{"formula": "cubic BN", "case": "H interstitial defect, total magnetic moment 0 μB for q = +1 and 1 μB for q = 0", "xc": "r2SCAN meta-GGA", "remark": "from an extrapolated curve; such barriers missed their lab check, and real ones can be far lower", "classical barrier to electron trapping by the defect in charge state +1, from configuration-coordinate curves [eV]": 0.24}
{"formula": "beta-Ga₂O₃", "case": "complex of a vacant Ga site and a S atom occupying an O lattice site, Ga site with 4 O neighbours at a mean 1.84 Å and O site with 3 Ga neighbours at a mean 1.91 Å, magnetic moment 0 μ_B at q = -1 and 1 μ_B at q = -2, metastable configuration at q = -1", "xc": "r2SCAN meta-GGA", "remark": "the same atoms are lower as another defect; a lower electronic state was found; one charge is never the lowest (negative U); one vibration describes it poorly; such barriers missed their lab check, and real ones can be far lower", "classical barrier to electron trapping by the defect in charge state -1, from configuration-coordinate curves [eV]": 0.30}
{"formula": "bixbyite In₂O₃", "case": "Mg atom occupying an In lattice site, on In bonded to 6 O at 2.19 Å on average, magnetization 1 μB per cell at charge 0 and 0 μB per cell at charge -1, not the lowest-energy form at charge -1", "xc": "HSE06 hybrid DFT", "remark": "the same atoms are lower as another defect; the host also self-traps holes; from an extrapolated curve; such barriers missed their lab check, and real ones can be far lower", "classical h⁺ capture barrier (CCD curve crossing, q_initial = -1) [eV]": 0.00, "activation barrier for capture of a hole at charge -1, Marcus model [eV]": 0.02}
{"formula": "rutile SnO2", "sg": "P42/mnm", "case": "Sc on Sn's site, net spin 1 μB at charge 0 and 0 μB at charge -1", "xc": "HISS", "remark": "the carrier changes its orbital on the way; from an extrapolated curve; such barriers missed their lab check, and real ones can be far lower", "classical h⁺ capture barrier (CCD curve crossing, q_initial = -1) [eV]": 0.00}
{"formula": "MgO", "case": "Zn atom occupying a Mg lattice site, total magnetic moment 1 μB for q = +1 and 0 μB for q = 0", "xc": "DD-r2SCAN", "remark": "the carrier changes its orbital on the way; from an extrapolated curve; such barriers missed their lab check, and real ones can be far lower", "classical h⁺ capture barrier (CCD curve crossing, q_initial = 0) [eV]": 0.00}
{"formula": "diamond-cubic Ge", "sg": "Fd-3m", "case": "Ga on Ge's site next to S on Ge's site, net spin 0 μB at charge +1 and 1 μB at charge 0", "xc": "HISS", "remark": "from an extrapolated curve; such barriers missed their lab check, and real ones can be far lower", "classical barrier to electron trapping by the defect in charge state +1, from configuration-coordinate curves [eV]": 0.30}
{"formula": "rutile GeO2", "sg": "P42/mnm", "case": "Pd on Ge's site, net spin 0 μB at charge 0 and 1 μB at charge -1", "xc": "HISS", "remark": "from an extrapolated curve; such barriers missed their lab check, and real ones can be far lower", "classical barrier to electron trapping by the defect in charge state 0, from configuration-coordinate curves [eV]": 0.06}
{"formula": "ordered Hf₀.₅Zr₀.₅O₂", "sg": "Pc", "case": "Au atom occupying a Hf lattice site, total magnetic moment 1 μB for q = 0 and 0 μB for q = -1", "xc": "HSE06 hybrid DFT", "remark": "the host also self-traps holes; such barriers missed their lab check, and real ones can be far lower", "classical h⁺ capture barrier (CCD curve crossing, q_initial = -1) [eV]": 0.05, "activation barrier for capture of a hole at charge -1, Marcus model [eV]": 0.03}
{"formula": "C-type Y₂O₃", "case": "Co atom occupying an Y lattice site, on Y bonded to 6 O at 2.28 Å on average, magnetization 4 μB per cell at charge 0 and 3 μB per cell at charge -1", "xc": "HSE06 hybrid DFT", "remark": "the carrier changes its orbital on the way; a real capture probably passes through an excited state; the host also self-traps holes; from an extrapolated curve; such barriers missed their lab check, and real ones can be far lower", "classical h⁺ capture barrier (CCD curve crossing, q_initial = -1) [eV]": 0.19}
{"formula": "GaN", "case": "Ta interstitial defect, total magnetic moment 1 μB for q = +2 and 0 μB for q = +1, metastable configuration at q = +2", "xc": "HSE06 hybrid DFT", "remark": "the same atoms are lower as another defect; such barriers missed their lab check, and real ones can be far lower", "classical barrier to electron trapping by the defect in charge state +2, from configuration-coordinate curves [eV]": 0.14, "Marcus electron-capture barrier, q = +2 [eV]": 0.08}
{"formula": "ZnO", "case": "P atom occupying an O lattice site, total magnetic moment 1 μB for q = +2 and 0 μB for q = +1", "xc": "DD-r2SCAN", "remark": "one charge is never the lowest (negative U); from an extrapolated curve; such barriers missed their lab check, and real ones can be far lower", "classical h⁺ capture barrier (CCD curve crossing, q_initial = +1) [eV]": 0.20}
{"formula": "β-Si₃N₄", "sg": "P6₃/m", "case": "C atom occupying a Si lattice site, total magnetic moment 0 μB for q = 0 and 1 μB for q = -1", "xc": "DD-r2SCAN", "remark": "one charge is never the lowest (negative U); the carrier changes its orbital on the way; from an extrapolated curve; such barriers missed their lab check, and real ones can be far lower", "classical barrier to electron trapping by the defect in charge state 0, from configuration-coordinate curves [eV]": 0.01}
{"formula": "zinc-blende ZnS", "sg": "F-43m", "case": "Pb on Zn's site, net spin 1 μB at charge +1 and 0 μB at charge 0", "xc": "HSE06 hybrid DFT", "remark": "such barriers missed their lab check, and real ones can be far lower", "classical barrier to electron trapping by the defect in charge state +1, from configuration-coordinate curves [eV]": 1.49, "Marcus electron-capture barrier, q = +1 [eV]": 1.86, "classical h⁺ capture barrier (CCD curve crossing, q_initial = 0) [eV]": 0.43, "activation barrier for capture of a hole at charge 0, Marcus model [eV]": 0.29}
{"formula": "HfO₂", "sg": "Pca2₁", "case": "W atom occupying a Hf lattice site, total magnetic moment 1 μB for q = +1 and 2 μB for q = 0", "xc": "DD-r2SCAN", "remark": "such barriers missed their lab check, and real ones can be far lower", "classical barrier to electron trapping by the defect in charge state +1, from configuration-coordinate curves [eV]": 1.28, "Marcus electron-capture barrier, q = +1 [eV]": 1.22, "activation barrier for capture of a hole at charge 0, Marcus model [eV]": 1.85}
{"formula": "diamond cubic Si", "sg": "Fd-3m", "case": "Al on Si's site next to Ga on Si's site, net spin 1 μB at charge -1 and 0 μB at charge -2", "xc": "r2SCAN meta-GGA", "remark": "the pair isn't bound at some charges; such barriers missed their lab check, and real ones can be far lower", "classical barrier to electron trapping by the defect in charge state -1, from configuration-coordinate curves [eV]": 0.02, "Marcus electron-capture barrier, q = -1 [eV]": 0.02, "activation barrier for capture of a hole at charge -2, Marcus model [eV]": 0.45}
{"formula": "AlN", "case": "complex of a H interstitial defect and a Sc atom occupying an Al lattice site, total magnetic moment 1 μB for q = 0 and 0 μB for q = -1", "xc": "HISS", "remark": "one charge is never the lowest (negative U); such barriers missed their lab check, and real ones can be far lower", "classical barrier to electron trapping by the defect in charge state 0, from configuration-coordinate curves [eV]": 1.20, "Marcus electron-capture barrier, q = 0 [eV]": 1.51, "classical h⁺ capture barrier (CCD curve crossing, q_initial = -1) [eV]": 0.59, "activation barrier for capture of a hole at charge -1, Marcus model [eV]": 0.22}
{"formula": "4H-SiC", "case": "complex of a vacant Si site and a S atom occupying a C lattice site, hk configuration, C(h) and Si(k) sites, total magnetic moment 2 μ_B for q = 0 and 1 μ_B for q = -1", "xc": "HISS", "remark": "the spin is unsure; from an extrapolated curve; such barriers missed their lab check, and real ones can be far lower", "classical barrier to electron trapping by the defect in charge state 0, from configuration-coordinate curves [eV]": 0.58, "classical h⁺ capture barrier (CCD curve crossing, q_initial = -1) [eV]": 1.98}
{"formula": "hafnon (HfSiO₄)", "case": "vanadium atom occupying a Hf lattice site, total magnetic moment 1 μB for q = 0 and 2 μB for q = -1", "xc": "HSE06 hybrid DFT", "remark": "the carrier changes its orbital on the way; from an extrapolated curve; such barriers missed their lab check, and real ones can be far lower", "classical h⁺ capture barrier (CCD curve crossing, q_initial = -1) [eV]": 0.56}
{"formula": "alpha-quartz SiO₂", "case": "B interstitial defect, total magnetic moment 0 μB for q = -1 and 1 μB for q = -2, metastable configuration at q = -2", "xc": "HISS", "remark": "such barriers missed their lab check, and real ones can be far lower", "classical barrier to electron trapping by the defect in charge state -1, from configuration-coordinate curves [eV]": 0.11, "Marcus electron-capture barrier, q = -1 [eV]": 0.10}
{"formula": "hexagonal La₂O₃", "case": "C atom occupying an O lattice site, total magnetic moment 1 μB for q = +1 and 2 μB for q = 0, metastable configuration at q = +1", "xc": "HSE06 hybrid DFT", "remark": "one charge is never the lowest (negative U); a lower electronic state was found; the host also self-traps holes; such barriers missed their lab check, and real ones can be far lower", "classical h⁺ capture barrier (CCD curve crossing, q_initial = 0) [eV]": 0.36, "activation barrier for capture of a hole at charge 0, Marcus model [eV]": 0.31}
{"formula": "zinc-blende Si₀.₅Ge₀.₅", "case": "Ag atom occupying a Si lattice site, chemically ordered alloy, total spin moment of 2 μ_B in the -1 charge state and 1 μ_B in the -2 charge state", "xc": "HSE06 hybrid DFT", "remark": "the spin is unsure; from an extrapolated curve; such barriers missed their lab check, and real ones can be far lower", "classical barrier to electron trapping by the defect in charge state -1, from configuration-coordinate curves [eV]": 0.03, "classical h⁺ capture barrier (CCD curve crossing, q_initial = -2) [eV]": 1.45}
{"formula": "α-Al2O3", "sg": "R-3c", "case": "Mg on Al's site next to interstitial H, net spin 1 μB at charge -1 and 0 μB at charge -2, in a metastable form at charge -1", "xc": "HISS", "remark": "one charge is never the lowest (negative U); the pair isn't bound at some charges; such barriers missed their lab check, and real ones can be far lower", "classical barrier to electron trapping by the defect in charge state -1, from configuration-coordinate curves [eV]": 0.08, "Marcus electron-capture barrier, q = -1 [eV]": 0.06, "activation barrier for capture of a hole at charge -2, Marcus model [eV]": 0.93}
{"formula": "diamond (C)", "case": "complex of a substitutional O impurity and a substitutional Be impurity, total magnetic moment 1 μB for q = +1 and 0 μB for q = 0", "xc": "r2SCAN meta-GGA", "remark": "such barriers missed their lab check, and real ones can be far lower", "classical h⁺ capture barrier (CCD curve crossing, q_initial = 0) [eV]": 0.01, "activation barrier for capture of a hole at charge 0, Marcus model [eV]": 0.01}
{"formula": "CdTe", "case": "Au atom occupying a Cd lattice site, total magnetic moment 1 μB for q = 0 and 0 μB for q = -1", "xc": "HISS", "remark": "such barriers missed their lab check, and real ones can be far lower", "classical barrier to electron trapping by the defect in charge state 0, from configuration-coordinate curves [eV]": 1.90, "activation barrier for capture of a hole at charge -1, Marcus model [eV]": 0.08}